Calculated properties

Fr4Ag6S5 (P31m) / r²SCAN+rVV10 / mean Bader charge (Fr): 0.81 e / mean Bader charge (Ag): 0.19 e / mean Bader charge (S): -0.87 e
MnCu4 (I4/m) / DFT (r2SCAN) / mean Bader charge (Mn): 0.68 e / mean Bader charge (Cu): -0.17 e
Pd3Pt2Sb2 (C2/m, #12) / DFT (r2SCAN) / mean Bader charge (Pd): -0.17 e / mean Bader charge (Pt): -0.50 e / mean Bader charge (Sb): 0.76 e
V2Ni3Ir4 (C2/m, #12) / DFT (r2SCAN) / mean Bader charge (V): 1.33 e / mean Bader charge (Ni): 0.05 e / mean Bader charge (Ir): -0.70 e
CuPO4 (C2/c, #15) / DFT (r2SCAN) / mean Bader charge (Cu): 1.43 e / mean Bader charge (P): 3.86 e / mean Bader charge (O): -1.32 e
La2Zn4Al3Ge (P-4m2, #115) / DFT (r2SCAN) / mean Bader charge (La): 1.42 e / mean Bader charge (Zn): -0.99 e / mean Bader charge (Al): 0.63 e / mean Bader charge (Ge): -0.75 e
Ag3PS3 (P21/c, #14) / DFT (r2SCAN) / mean Bader charge (Ag): 0.39 e / mean Bader charge (P): 0.89 e / mean Bader charge (S): -0.69 e
AcRuSiH (P4/nmm, #129) / DFT (r2SCAN) / mean Bader charge (Ac): 1.83 e / mean Bader charge (Ru): -1.07 e / mean Bader charge (Si): -0.01 e / mean Bader charge (H): -0.75 e